Task: estimate the r2SCAN+rVV10 result for LuMgTiH7 in P21/c (remark: the magnetic order is undecided).
Answer: net magnetization 0.00 Bohr magnetons per atom

Task: estimate the r2SCAN+rVV10 result for HfZr2Se4 in Pnnm.
Answer: net magnetization 0.00 Bohr magnetons per atom

Q: What does r2SCAN+U give for Fe2WO6 (iron tungsten oxide) in R3m, No. 160?
A: The net magnetization is 0.00 Bohr magnetons per atom.

Q: What does r2SCAN give for Sc3O4 (scandium oxide) in P-3m1, No. 164 (remark: the magnetic order is undecided)?
A: The net magnetization is 0.08 Bohr magnetons per atom.

Q: What does r2SCAN+rVV10 give for K16LiV8Mn7H48 in R3m, No. 160?
A: The net magnetization is 0.38 Bohr magnetons per atom.

Task: estimate the r2SCAN+rVV10 result for YMnTe3 (yttrium manganese telluride) in P-1, No. 2.
Answer: net magnetization 0.00 Bohr magnetons per atom

Q: What does r2SCAN+U give for KBaFe3O6 (potassium barium iron oxide) in P21, No. 4?
A: The net magnetization is 0.00 Bohr magnetons per atom.

Task: estimate the r2SCAN result for LaYH4 (lanthanum yttrium hydride) in P4/nmm, No. 129.
Answer: net magnetization 0.00 Bohr magnetons per atom

Task: estimate the r2SCAN result for BeS (beryllium sulfide) in P63mc, No. 186.
Answer: net magnetization 0.00 Bohr magnetons per atom

Q: What does r2SCAN give for CrB2 (chromium boride) in P63/mmc, No. 194?
A: The net magnetization is 0.00 Bohr magnetons per atom.

Task: estimate the r2SCAN+rVV10 result for intermetallic Pd2In in Pnma, No. 62.
Answer: net magnetization 0.00 Bohr magnetons per atom

Task: estimate the r2SCAN result for intermetallic V2GaSn in P-6m2, No. 187.
Answer: net magnetization 0.15 Bohr magnetons per atom

Task: estimate the r2SCAN result for La3Si3Sb in Immm, No. 71.
Answer: net magnetization 0.00 Bohr magnetons per atom

Q: What does r2SCAN+U give for ZnCo2O4 (zinc cobalt oxide) in Fd-3m, No. 227?
A: The net magnetization is 0.00 Bohr magnetons per atom.

Q: What does r2SCAN give for Ta2O2N in P63/m, No. 176?
A: The net magnetization is 0.00 Bohr magnetons per atom.

Task: estimate the r2SCAN+U result for Sr2YMn2FeO9 in P-3c1, No. 165 (remark: the magnetic order is undecided).
Answer: net magnetization 0.73 Bohr magnetons per atom